Computed values

Formula & Symmetry & Case & Theory & Remark & Result \\
\hline
PH3 adsorbed on Si-terminated Mo3Si(110) & - & - & detailed balance with unit sticking on optB88-vdW//rev-vdW-DF2 & the same calculation in rev-vdW-DF2 missed its lab check on binding energies & log10 of the desorption rate constant in s⁻¹ (200 °C) 3.3; log10 of the desorption rate constant in s⁻¹ (300 °C) 5.4; log10 of the desorption rate constant in s⁻¹ (400 °C) 7.0 \\
clean (110) surface of tungsten & - & C atom (in C10H9ClHf; bonded to 2 C and Hf, and to 2 W of the surface) of reacted HfCp2Cl2 (split into C10H9ClHf (on W), H (on W) and Cl (on W)), surface concentration Γ = 0.88 nm⁻² & r2SCAN on r2SCAN+rVV10 geometries & other products may be lower & Bader charge of C (ground state) -0.49 e; Bader charge of C (with the core hole, counting its charge) -1.27 e; adsorbate's gain of Bader electrons with the core hole (which overstates the charge transfer) 0.91 \\
GaN & P6_3mc & wurtzite, [0001] tension at a fixed hydrostatic pressure of 4 GPa, other stress components relaxed, stress and strain relative to the hydrostatic state & r2SCAN & - & volume change (at 15% tensile strain) 11.6 %; volume change (at 16.2% tensile strain) 13.0 %; volume change (at 17.5% tensile strain) 14.4 % \\
non-defect O atom near the interface of a-In2O3 with an a-HfO2 overlayer & - & 3.0 Å into the amorphous HfO2 from interface 2, total charge +1, reaction: O-H → H on another O, sought towards the channel's middle & r2SCAN & one path at one site in one model; only H's modes are counted; not checked against measurements & zero-point correction to the forward barrier (with hydrogen) -0.146 eV; zero-point correction to the forward barrier (with deuterium) -0.103 eV; zero-point correction to the reverse barrier (with hydrogen) -0.138 eV; zero-point correction to the reverse barrier (with deuterium) -0.098 eV; zero-point correction to the reaction energy (with hydrogen) -0.008 eV; zero-point correction to the reaction energy (with deuterium) -0.006 eV \\
Ga2O3 in the amorphous phase & - & O atom (bonded to 3 Ga; 2.92 Å from the defect) at an O vacancy holding one H (charge +1; as H on metal; the missing O was bonded to 3 Ga; nearest metals Ga at 1.8 Å, Ga at 2.0 Å, Ga at 2.3 Å, Ga at 3.1 Å and Ga at 3.2 Å) & r2SCAN & such values missed their lab check; a learned potential made the glass & quadrupole coupling C_Q of ¹⁷O 5.49 MHz; field-gradient asymmetry η 0.07 \\
initially clean Cu(111) after adsorption of 4.6 I atoms per nm² & - & reaction 1/2 I2(g) → I(surface), periodic surface cell, 0.66 nm² in area & r2SCAN+rVV10 & this method missed its lab check & mean reaction energy (from zero up to this coverage) -2.07 eV; mean reaction energy (from 1.5 per nm² up to this coverage) -2.08 eV \\
Si0.5Ge0.5(100)-(2×1), with one H on each dimer atom, after adsorbing 0.8 O per nm² & - & removal of one surface atom as SiO(g), 1.23 nm² cell & rev-vdW-DF2//r2SCAN+rVV10 & not checked against measurements; a rebuilt layer, which a real surface needn't reach; an upper bound; one random arrangement of the alloy & removal energy (at the easiest site found, with any ligands taken from the surface) 4.07 eV \\
In-Ga-Zn oxide (amorphous, 2:1:3 metal atomic ratio) & - & O vacancy (charge +1; the missing O was bonded to 2 In and 2 Zn; nearest metals In at 1.9 Å, Zn at 2.1 Å, In at 2.4 Å, Zn at 2.5 Å and Zn at 3.5 Å) & LAK on r2SCAN geometries & not checked against measurements; a learned potential made the glass; this form is never the stable one in HSE06 & standard deviation of the whole ESR pattern from In, Ga and H hyperfine splittings 320.4 mT; standard deviation of the whole ESR pattern from In, Ga and H hyperfine splittings (without the nucleus that adds most) 6.4 mT; participation ratio of the spin (as a share of a cell of about 160 atoms) 0.048 \\
VSi2 & P6_222 & 0.2 at.% Si-rich & r2SCAN + transition-state theory with r2SCAN vibrations & this method missed its lab check on diffusion in compounds; leaves out a mechanism that could be faster; a lower path may exist; uses lower magnetic states in which it wasn't relaxed & Arrhenius activation energy at 300 °C of the net-transport (not tracer) diffusivity of V (along c) 4.72 eV; log10 of the net-transport (not tracer) diffusivity of V in cm²/s at 100 °C (along c) -65.9; log10 of the net-transport (not tracer) diffusivity of V in cm²/s at 300 °C (along c) -43.8; log10 of the net-transport (not tracer) diffusivity of V in cm²/s at 400 °C (along c) -37.7; prefactor of the net-transport (not tracer) diffusivity of V (along c) 0.004 cm²/s; activation volume of the net-transport (not tracer) diffusivity of V (along c) 0.56 atomic volumes \\
In-Ga-Zn oxide (amorphous, 3:1:1 metal atomic ratio) & - & Ga atom (bonded to 5 O; 3.81 Å from the defect) at an O vacancy holding one H (charge -1; as H on metal; the missing O was bonded to 2 In and 2 Zn; nearest metals Ga at 1.6 Å, In at 1.6 Å, Zn at 2.1 Å, Ga at 3.2 Å and Zn at 3.4 Å) & r2SCAN & not checked against measurements; a learned potential made the glass; it may ionize in a larger cell; metals trap two of the electrons, and in HSE06 such forms are almost never as stable as charge +1; without the cell's charged background, about 0.2 eV higher per unit of positive charge; with the core hole its sign may differ & initial-state Ga 1s binding-energy shift (relative to its element's mean in the defect-free film) -0.17 eV; initial-state Ga 1s binding-energy shift (relative to the same atom without the defect) 0.09 eV \\
monoclinic HfO2 & P2_1/c & interstitial hafnium, spin state with total moment 0 μB for defect charge +4 and 1 μB for defect charge +3 & DD-r2SCAN & an unsure charge correction; such barriers missed their lab check, and real ones can be far lower & Marcus capture barrier (electron capture at charge +4) 1.14 eV \\
clean (111) surface of rhodium & - & S atom (in F3S; bonded to 3 F, and to Rh of the surface) of reacted SF6 (split into F3S (on Rh) and 3 × F (on Rh)), surface concentration Γ = 1.01 nm⁻² & RPBE ΔSCF on r2SCAN+rVV10 geometries & not checked against measurements; other products may be lower & core-level S 2p3/2 binding-energy shift (relative to S bonded to 6 F in gaseous SF6, after adding the adsorbate-free surface's work function) -7.19 eV \\
one Kr atom on free-standing monolayer h-BN with a ten-atom hole (two fused rings) whose 8 rim atoms each carry one H & - & the relaxed defect's two sides differ, and one is called the upper & r2SCAN+rVV10 & - & zero-point correction to the energy relative to the free gas (at the transition state for passing through) 0.012 eV \\
Ru_i in a-SiN:H ([H] = 20 at.%) & - & in charge state +4, EF = (E_VBM + E_CBM)/2, averaged over the most favourable site per cell & HSE06 on r2SCAN geometries & not checked against measurements; the glass is a bond-switching model; charge or spin leaves the guest in some cells; an electronic state is unsure & solution energy (against a free Ru atom) 3.46 eV \\
SiF2CH3 on the Ru/Si-terminated CsCl-type RuSi(110) surface & - & - & rev-vdW-DF2 & this method missed its lab check & formation energy (against CH4(g), SiH4(g), HF(g) and H2(g)) -3.34 eV \\
iron–strontium neutral-atom pair in isolation & - & pair energy minus the sum of the isolated-atom energies, lowest state found & scalar-relativistic MP2 & not checked against measurements & interaction energy (0.35 Å apart) 4455.3 eV; interaction energy (0.4 Å apart) 3071.3 eV; interaction energy (0.45 Å apart) 2203.7 eV; interaction energy (0.5 Å apart) 1614.2 eV; interaction energy (0.8 Å apart) 298.4 eV; interaction energy (0.9 Å apart) 171.9 eV \\
monoclinic β-Ga2O3 (C2/m) with 1.67% of the Ga atoms replaced by Zr (6.3×10²⁰ cm⁻³) & - & dopants: neutral and periodic, site neighbors: 6 O, lattice: undoped r2SCAN, SOC: off & LAK on r2SCAN geometries & not checked against measurements & mean energy of the Zr d level in the conduction band (above the valence band edge) 5.22 eV; bottom of the Zr d level in the conduction band (above the valence band edge) 4.95 eV; top of the Zr d level in the conduction band (above the valence band edge) 5.38 eV; filling of the Zr d level in the conduction band 0.0 %; share on Zr of the Zr d level in the conduction band 70 % \\
reaction AlH3(N(CH3)3)* → AlH2(N(CH3)3)* + H* on Mo(110) precovered with 5.3 Br per nm² & - & slab area 1.12 × 10⁻¹⁴ cm² per cell & harmonic transition-state theory on RPBE//rev-vdW-DF2 & the layer rearranges into a higher form than its reference, and a lower one may exist; it may split as it lands; may be too fast, as any rise to the separated fragments isn't counted & log10 of the forward rate constant in s⁻¹ (200 °C) 11.1; log10 of the forward rate constant in s⁻¹ (300 °C) 11.5; log10 of the forward rate constant in s⁻¹ (400 °C) 11.7 \\
wurtzite GaN with Mg on 8.33% of the cation sites and Zr on 8.33% of the cation sites & - & (0001) film at -2% biaxial strain, one quasi-random Ga40Mg4Zr4N48 cell & PBEsol & not checked against measurements & static permittivity perpendicular to c (at fixed strain) 10.33; static permittivity along c (at fixed strain) 12.46 \\
the reaction HCN* → CH* + N* on N-terminated ε-TaN(10-11) & - & - & optB88-vdW//rev-vdW-DF2 & the same calculation in rev-vdW-DF2 missed its lab check; the barrier may be too low, as DFT didn't follow the whole path & activation barrier from the adsorbed reactant 2.00 eV; energy of the transition state relative to the gas-phase reactant -1.25 eV \\
wurtzite AlN & P63mc & Ge on N's site, net spin 3 μB at charge +2 and 2 μB at charge +1 & r2SCAN & such values missed their lab check & relaxation energy (charge +2, from the geometry of charge +1) 0.69 eV; Huang Rhys factor (charge +2, from the geometry of charge +1) 15; effective phonon energy (charge +2, along the +2/+1 configuration coordinate) 37 meV; relaxation energy (charge +1, from the geometry of charge +2) 0.73 eV; Huang Rhys factor (charge +1, from the geometry of charge +2) 16; effective phonon energy (charge +1, along the +2/+1 configuration coordinate) 37 meV \\
O-decorated MoS2 single layer, 8.6 O adatoms per nm² & - & periodic surface cell, 1.40 nm² in area & r2SCAN+rVV10 & a rebuilt layer, which a real surface needn't reach & mean Bader charge before the modification (surface S bonded to 3 O of the added atoms) -0.66 e; mean Bader charge after the modification (surface S bonded to 3 O of the added atoms) 2.48 e \\
Si2CN4 & Aea2 & titanium incorporated on the silicon sublattice & r2SCAN & this charge state isn't settled & distance from the Ti atom to its nearest neighbour, N (charge -2) 2.03 Å; displacement of the Ti atom from the lattice site (charge -2) 0.38 Å \\
intermediate formed during F⁻-induced Nb–O scission of the Nb2O5 model cluster NbO(OH)2-ONbO(OH)2 in water & - & 3 further explicit waters, etchant at 1 mol/L, a path on which the metal first binds the new group; at this point: with the bond whole and a new group other than water on the metal & B3LYP-D4/C-PCM & - & Nb-O distance (bond to the leaving group) 2.063 Å; Nb-F distance (new bond) 1.987 Å; angle between the new bond and the bond to the leaving group 83 degrees \\
clean (0001) surface of cobalt & - & F atom (in F5Mo; bonded to Mo) of reacted MoF6 (split into F5Mo (on Co) and F (on Co)), surface concentration Γ = 1.19 nm⁻² & r2SCAN on r2SCAN+rVV10 geometries & other products may be lower & Bader charge of F (ground state) -0.56 e; Bader charge of F (with the core hole, counting its charge) 0.03 e; adsorbate's gain of Bader electrons with the core hole (which overstates the charge transfer) 0.88 \\
PH3 adsorbed on Al/Rh-terminated RhAl(110) & - & - & r2SCAN+rVV10//rev-vdW-DF2 & the same calculation in rev-vdW-DF2 missed its lab check & adsorption energy (negative if bound) -1.82 eV \\
In-Ga-Zn oxide (amorphous, 3:1:2 metal atomic ratio) & - & Zn atom (bonded to 4 O; 3.60 Å from the defect) at interstitial H (charge +1; as a hydroxyl; nearest metals Zn at 2.3 Å, Zn at 2.3 Å, In at 2.6 Å, In at 2.9 Å and In at 3.0 Å) & r2SCAN & such values missed their lab check; a learned potential made the glass & quadrupole coupling C_Q of ⁶⁷Zn 22.6 MHz; field-gradient asymmetry η 0.64 \\
pristine RuAl(110) & - & surface Ru atom (bonded to H, 6 Al and 4 Ru, and to C of the adsorbate; 0.1 Å above the adsorbate-free surface's top heavy atom) beside reacted ZnEt2 (split into C2H5Zn (on Ru) and C2H5 (on Ru)), surface concentration Γ = 1.00 nm⁻² & r2SCAN ΔSCF on r2SCAN+rVV10 geometries & its lab check passed, but had no case like this; other products may be lower & core-level Ru 3d5/2 binding-energy shift (relative to the substrate's own line) 0.08 eV; initial-state part of the Ru 3d5/2 shift (relative to the substrate's own line) 0.16 eV; final-state (screening) part of the Ru 3d5/2 shift (relative to the substrate's own line) -0.08 eV \\
cubic BAs & - & fluorine incorporated on the arsenic sublattice, defect charge -1, spin moment 1 μB, off-site F configuration, scattering by free carriers excluded & HSE06 (partly with r2SCAN force constants) + T-matrix and Boltzmann transport & the same calculation in r2SCAN missed its lab check on dopants that give free carriers; leaves out scattering by the defect's spin or reorientation; rough, as it's largely extrapolated to long waves & lattice thermal conductivity at 300 K (1e21 defects/cm³) 36.9 W/(m K) \\
a-SiO2 (4.1 OH/nm²) & - & C atom (in a molecule with no bond to the surface; bonded to H, O and C) of intact adsorbed butanal, surface concentration Γ = 0.69 nm⁻² & r2SCAN on r2SCAN+rVV10 geometries & one small patch, and a learned potential made the glass; the surface is metastable, as it has a lower form; at best metastable, as a reacted form is lower; less sure, as electrons probably drifted into a level that the hole pulls down & Bader charge of C (with the core hole, counting its charge) -0.07 e; adsorbate's gain of Bader electrons with the core hole (which overstates the charge transfer) 0.11 \\
NO adsorbed on Ir(111) & - & - & optB88-vdW//rev-vdW-DF2 & the same calculation in rev-vdW-DF2 missed its lab check & adsorption energy (negative if bound) -2.15 eV; formation energy (against NH3(g), H2O(g) and H2(g)) 1.95 eV \\
dissociative electron capture by gaseous NbH2 to give NbH + H⁻ & - & - & r2SCAN-D4//ωB97X-D3(BJ) & not checked against measurements & thermochemical threshold energy at 0 K 1.94 eV \\